{"compound": "SiMe2Cl2 adsorbed on hydroxylated monoclinic HfO2(-111), with 2.3 terminal OH and 2.3 bridging OH per nm²", "system": "molecular adsorption, coverage 0.76 nm⁻²", "method": "RPBE-D3//r2SCAN+rVV10", "remark": "not checked against measurements; partly dissociated, with a bond stretched by over 18%; at best metastable, as a reacted form is lower in r2SCAN+rVV10", "Ead (negative values indicate attraction to the surface) [eV]": -0.86}
{"compound": "reaction IrCp(CO)2* → Ir(cyclo[CCHCHCHCH])(CO)2* + H* on Al/Ir-terminated IrAl(110)", "method": "harmonic transition-state theory on rev-vdW-DF2", "remark": "this method missed its lab check on barriers", "log10 of the forward rate coefficient in s⁻¹ at 200 °C": 6.7, "log10 of the forward rate coefficient in s⁻¹ at 300 °C": 7.7, "log10 of the forward rate coefficient in s⁻¹ at 400 °C": 8.4, "log10 kb (s⁻¹ per site, unit coverages) at 300 °C": 3.2, "log10 of the reactive sticking probability at 300 °C": 0.0}
{"compound": "outward hopping of atomic H at the Rh(111) facet", "system": "10.6 at./nm² of adsorbed H (6 per simulation cell), weakest-bound atom migrating from the deeper (2.15–4.3 Å) to the shallower (≤ 2.15 Å) subsurface region, most stable site in each, others as surface spectators", "method": "BEEF-vdW on rescaled rev-vdW-DF2 geometries", "remark": "not checked against measurements", "overall energy barrier without zero-point correction [eV]": 0.39}
{"compound": "diamond cubic Si", "system": "interstitial iron atom (Feᵢ), charge +1, spin 3/2, about C3v symmetry, nucleus: Si with 4 Si at 2.35 to 2.36 Å, 4.53 Å from the atom with the most spin, mean of 3 alike", "method": "HSE06", "remark": "the isotropic part lacks core polarization", "Si-29 contact hyperfine constant [MHz]": -2.25, "axial spin-dipolar term b of the ²⁹Si A-tensor (A∥ = a_iso + 2b) [MHz]": -0.31}